compound & space group & system & theory & remark & result \\
\hline
FeCoPd₄ intermetallic & P4/mmm & - & GAM & - & net magnetic moment μ 1.08 Bohr magnetons per atom \\
ordered PdGe₀.₅Si₀.₅ & P2₁ & (100) surface plane, 9.8-Å-thick slab & LDA & - & density of states N(E) averaged over approximately EF ± 0.2 eV 0.321 states/eV per atom \\
potassium rubidium titanium chloride (KRb₂TiCl₆) & R-3 & - & r2SCAN & - & maximum atom-resolved spin moment 0.875 μB; E_mix (ref. K₃TiCl₆ and Rb₃TiCl₆, both R-3) -13.80 meV atom⁻¹ \\
Ir₃Cu₄Al₃ intermetallic & P2/m & (100) surface plane, 5.6-Å-thick slab & PBEsol & - & density of states N(E) averaged over approximately EF ± 0.2 eV 0.507 states/eV per atom \\
Hg₂Mg₂Zn₂SSe₅ & Cm & - & HSE12 & doubtful: it includes the strain energy of another functional's geometry & E_mix (ref. Hg₂Zn₄SSe₅ and Hg₂Mg₄SSe₅, both Cm) 3.845 meV atom⁻¹ \\
ordered Hf₀.₅Zr₀.₅N & P321 & - & HSE06 & - & density of states N(E) averaged over approximately EF ± 0.4 eV 0.400 states/eV per atom \\
tin tungsten selenide (Sn₃WSe₈) & P-3m1 & - & rSCAN & - & computed E_gap 0.00 eV \\
niobium tungsten iridium oxide (NbWIrO₉) & P3 & - & HSE03 & - & density of states N(E) averaged over approximately EF ± 0.4 eV 0.267 states/eV per atom \\
scandium carbide (Sc₃C) & R-3m & - & HSE06 & doubtful: it includes the strain energy of another functional's geometry & heat of formation -0.37 eV/atom \\
Fe₅Ga intermetallic & Cmmm & (100) surface plane, 5.9-Å-thick slab & HSE06 & doubtful: it includes the strain energy of another functional's geometry & surface formation energy 2.01 J m-2 \\
ordered Ga₀.₂Al₀.₈As₀.₆Sb₀.₄ & I-4m2 & neutral As antisite on the Sb site (As_Sb), 30 atoms per supercell & HSE06 & - & average outward breathing displacement of the defect's nearest neighbours -0.138 Å; max. displacement of host atoms 0.139 Å \\
MnNi₃ intermetallic & R-3m & (0001) surface plane, 4.0-Å-thick slab & HSE06 & - & density of states N(E) averaged over approximately EF ± 0.2 eV 0.349 states/eV per atom; spin polarisation near the Fermi level -11.62 %; maximum atom-resolved spin moment 4.098 μB \\
Cr3Rh4 & I4/mmm & (100) surface, 3.9 Å film & r2SCAN & - & surface formation energy 2.64 J m-2 \\
ordered Mg₀.₂Hg₀.₈Se₀.₂Te₀.₈ & Imm2 & (010) surface plane, 6.8-Å-thick slab & HSE06 & - & computed minimum direct band gap 1.199 eV \\
W2Mo7Pt3 & Pm & Ti substituting for Mo (site 3 of 4), 1 in 14 & PET-MAD-S 1.6 (machine-learned potential) & - & substitution energy E_sub -1.24 eV \\
magnesium telluride (MgTe₂) & Pnnm & (010) surface plane, 14.1-Å-thick slab & r2SCAN & - & surface formation energy 0.33 J m-2 \\
AgP₂BiS₆ & P-1 & As replacing S (As_S) (site 2 of 6), on 1 of 24 sublattice sites & r2SCAN+D3(BJ)-ATM & doubtful: it includes the strain energy of another functional's geometry & substitution energy E_sub 1.64 eV \\
Nb4Ir5 & I4/mmm & - & r2SCAN & - & ρ_calc 15.53 g/cc; mean distance to the closest neighbouring atom 2.698 Å; avg. distance from Nb to its 12 NNs 2.868 Å \\
cerium nickel silicide (CeNi₂Si₂) & I4/mmm & neutral vacancy on the Si sublattice (V_Si), pure-element reservoirs, 25-atom supercell & r2SCAN & - & formation energy E_f 3.06 eV \\
Sr₆SeTe₅ & C2/m & - & HSE06 & - & computed minimum direct band gap 3.097 eV \\
TiSn₂ intermetallic & Fddd & - & PET-OMAD-S (machine-learned potential) & - & mean atomic volume 21.6 Å^3/atom \\
Pt₅Al intermetallic & P4/mmm & (110) surface plane, 7.9-Å-thick slab & r2SCAN & - & surface formation energy 1.89 J m-2 \\
MgNiIn intermetallic & Pnma & (100) surface plane, 12.8-Å-thick slab & r2SCAN & - & work function φ 4.09 eV \\
O1-NiO₂ & - & Ir replacing Ni (Ir_Ni), on 1 of 9 sublattice sites & revTPSS & - & total spin moment ms of the cell 1.002 μB; maximum atom-resolved spin moment 0.525 μB \\
ordered Mg₀.₂Cd₀.₆Zn₀.₂Te & R3m & (11-20) surface plane, 9.0-Å-thick slab & HSE06 & - & computed E_gap 2.43 eV \\
Zr5TaGe4 & P4/m & Sb substituting for Ge, 1 in 12 & r2SCAN+SOC & - & density of states N(E) averaged over approximately EF ± 0.4 eV 0.580 states/eV per atom \\
Nb3MoS7Se & R3m & - & rVV10 & - & density of states N(E) averaged over approximately EF ± 0.4 eV 0.580 states/eV per atom \\
spinel MgIn₂Se₄ & - & neutral Mg self-interstitial (Mgᵢ), 28 atoms per supercell & HSE06 & - & computed largest energy gap near the Fermi level 0.887 eV; computed HOMO-LUMO gap 0.000 eV \\
ZrSi₂O₆ & C2/c & - & PBEsol & without LO-TO splitting & highest optical phonon frequency at Γ 1081 cm⁻¹ \\
SrHfPt intermetallic & P4/nmm & (100) surface plane, 4.7-Å-thick slab & PBEsol & - & density of states N(E) averaged over approximately EF ± 0.2 eV 0.899 states/eV per atom \\
Y₃NiCu₂Al₃ intermetallic & P-62m & - & rMS-RPBEl & - & density of states N(E) averaged over approximately EF ± 0.2 eV 0.749 states/eV per atom \\
nickel copper sulfide (NiCuS₄) & - & Cl replacing S (Cl_S) (site 2 of 2) in a sheet, on 1 of 24 sublattice sites & AM05 & - & work function φ 5.17 eV \\